{"compound": "LaZn5Ga2(100) slab", "space_group": "Immm", "system": "10.1 Å film", "method": "r²SCAN+D3(BJ)-ATM", "remark": "doubtful", "mean density of states in a window of roughly ±0.2 eV centred on E_F [states/eV per atom]": 0.397}
{"compound": "Ti3PN(110) slab", "space_group": "Cmcm", "system": "6.0 Å film", "method": "PBEsol", "mean density of states in a window of roughly ±0.2 eV centred on E_F [states/eV per atom]": 0.909}
{"compound": "Fe6Co", "system": "(11-20) film, about 10 Å thick ({321} on the underlying cubic axes), with Mn for the outermost Fe", "method": "PBEsol", "mean density of states in a window of roughly ±0.2 eV centred on E_F [states/eV per atom]": 1.111, "spin polarization ratio near the Fermi energy [%]": 8.51, "maximum local spin moment [μ_B]": 3.046}
{"compound": "HfPdCuGa", "space_group": "F-43m", "system": "(110) surface, 8.8 Å film", "method": "HLE17", "mean density of states in a window of roughly ±0.2 eV centred on E_F [states/eV per atom]": 0.662}
{"compound": "Ta2Pd(100) slab", "space_group": "P4/nmm", "system": "8.2 Å film", "method": "PBEsol", "mean density of states in a window of roughly ±0.2 eV centred on E_F [states/eV per atom]": 0.948}
{"compound": "In2Te", "space_group": "P-3m1", "method": "WC", "mean density of states in a window of roughly ±0.2 eV centred on E_F [states/eV per atom]": 0.299, "avg. Fermi velocity v_F [10⁵ m/s]": 7.658}
{"compound": "Heusler TiCo2Si(110) slab", "system": "6.0 Å film", "method": "r2SCAN", "mean density of states in a window of roughly ±0.2 eV centred on E_F [states/eV per atom]": 0.518, "spin polarization ratio near the Fermi energy [%]": -4.43, "maximum local spin moment [μ_B]": 1.032}
{"compound": "Ni6AuZn5(001) slab", "space_group": "P2/m", "system": "18.7 Å film", "method": "HSE12", "mean density of states in a window of roughly ±0.2 eV centred on E_F [states/eV per atom]": 0.221}
{"compound": "Pt2ZnSi2(110) slab", "space_group": "C2/m", "system": "16.5 Å film", "method": "optB88-vdW", "mean density of states in a window of roughly ±0.2 eV centred on E_F [states/eV per atom]": 0.272}
{"compound": "TiTa2NbMo4(11-20) slab", "space_group": "R-3m", "system": "11.3 Å film", "method": "HSE06", "mean density of states in a window of roughly ±0.2 eV centred on E_F [states/eV per atom]": 0.673}
{"compound": "TiVMoPt(110) slab", "space_group": "F-43m", "system": "6.5 Å film", "method": "PBEsol", "mean density of states in a window of roughly ±0.2 eV centred on E_F [states/eV per atom]": 1.032}
{"compound": "Hf3Pd5", "space_group": "P4/mmm", "method": "mBEEF", "mean density of states in a window of roughly ±0.2 eV centred on E_F [states/eV per atom]": 0.472}
{"compound": "Mg2LaY2", "space_group": "Cmcm", "system": "(001) surface, 11.0 Å film", "method": "mBEEF", "mean density of states in a window of roughly ±0.2 eV centred on E_F [states/eV per atom]": 1.253}
{"compound": "LaCuAlSi2(100) slab", "space_group": "I-4m2", "system": "6.1 Å film", "method": "HSE06", "mean density of states in a window of roughly ±0.2 eV centred on E_F [states/eV per atom]": 0.473}
{"compound": "Ti5WRu4(101) slab", "space_group": "P4/mmm", "system": "9.0 Å film", "method": "PBEsol", "mean density of states in a window of roughly ±0.2 eV centred on E_F [states/eV per atom]": 0.657}
{"compound": "PdCuZnAl", "space_group": "F-43m", "method": "r²SCAN+SOC", "mean density of states in a window of roughly ±0.2 eV centred on E_F [states/eV per atom]": 0.264, "avg. Fermi velocity v_F [10⁵ m/s]": 12.04}
{"compound": "YTi2Co3(110) slab", "space_group": "P4/mmm", "system": "10.5 Å film", "method": "HSE06", "mean density of states in a window of roughly ±0.2 eV centred on E_F [states/eV per atom]": 0.617}
{"compound": "Ru3RhAl4(100) slab", "space_group": "I4/mmm", "system": "6.3 Å film", "method": "PBEsol", "remark": "doubtful", "mean density of states in a window of roughly ±0.2 eV centred on E_F [states/eV per atom]": 0.870}
{"compound": "MgNb2Ir3", "space_group": "P4/mmm", "method": "HSE03", "mean density of states in a window of roughly ±0.2 eV centred on E_F [states/eV per atom]": 0.663}
{"compound": "VRu", "system": "(110) film, about 8 Å thick", "method": "LDA", "mean density of states in a window of roughly ±0.2 eV centred on E_F [states/eV per atom]": 1.137}
{"compound": "MgYAl4(10-10) slab", "space_group": "P-3m1", "system": "4.8 Å film", "method": "HSE06", "remark": "doubtful", "mean density of states in a window of roughly ±0.2 eV centred on E_F [states/eV per atom]": 0.424}
{"compound": "Ti2MoGe6(001) slab", "space_group": "C222", "system": "20.1 Å film", "method": "rMS-RPBEl", "mean density of states in a window of roughly ±0.2 eV centred on E_F [states/eV per atom]": 0.569}
{"compound": "Fe2Co3Ge(10-10) slab", "space_group": "P-3m1", "system": "10.3 Å film", "method": "r2SCAN", "mean density of states in a window of roughly ±0.2 eV centred on E_F [states/eV per atom]": 0.350, "spin polarization ratio near the Fermi energy [%]": -7.55, "maximum local spin moment [μ_B]": 3.269}
{"compound": "VRh2(010) slab", "space_group": "Pnma", "system": "8.1 Å film", "method": "HSE06", "mean density of states in a window of roughly ±0.2 eV centred on E_F [states/eV per atom]": 0.609}
{"compound": "CoNi3Cu2(100) slab", "space_group": "Pmn21", "system": "7.4 Å film", "method": "PBEsol", "mean density of states in a window of roughly ±0.2 eV centred on E_F [states/eV per atom]": 1.204, "spin polarization ratio near the Fermi energy [%]": -69.22, "maximum local spin moment [μ_B]": 1.935}
{"compound": "VMoRu", "space_group": "P4/nmm", "system": "(110) surface, 8.5 Å film", "method": "r²SCAN+SOC", "mean density of states in a window of roughly ±0.2 eV centred on E_F [states/eV per atom]": 0.848}
{"compound": "TaWN2(110) slab", "space_group": "Cmc21", "system": "12.2 Å film", "method": "BEEF-vdW", "mean density of states in a window of roughly ±0.2 eV centred on E_F [states/eV per atom]": 0.424}
{"compound": "CuZn2Al", "space_group": "Pmmn", "method": "HISS", "mean density of states in a window of roughly ±0.2 eV centred on E_F [states/eV per atom]": 0.154}
{"compound": "BaRhIrSn2", "space_group": "I-4m2", "method": "HSE06", "mean density of states in a window of roughly ±0.2 eV centred on E_F [states/eV per atom]": 0.255}
{"compound": "V6Ga2C", "system": "film, in (101) orientation,, about 9 Å thick (on the ordered crystal's own axes), with W for the outermost V", "method": "r2SCAN", "mean density of states in a window of roughly ±0.2 eV centred on E_F [states/eV per atom]": 0.768}
{"compound": "LaSc5Zn4", "system": "film, in (101) orientation,, about 10 Å thick (on the ordered crystal's own axes), with Hf for the outermost Sc", "method": "r2SCAN", "mean density of states in a window of roughly ±0.2 eV centred on E_F [states/eV per atom]": 1.042}
{"compound": "Ag8P(110) slab", "space_group": "I4/mmm", "system": "12.1 Å film", "method": "HSE06", "mean density of states in a window of roughly ±0.2 eV centred on E_F [states/eV per atom]": 0.247}